DFT results

We ran HSE06 on PbTi2O6 (space group C2/m, No. 12) and found that its magnetization M is 0.00 Bohr magnetons per atom. When Sr2FeO3Br (space group P4/nmm) (double counting: following, kelvin: 600) is calculated with r2SCAN+DMFT at 600 K, the relative DMFT spectral weight of the magnetic ions at the poorer gap edge (taken as 0 for no gap or a gap set by a wide band) is 53 %.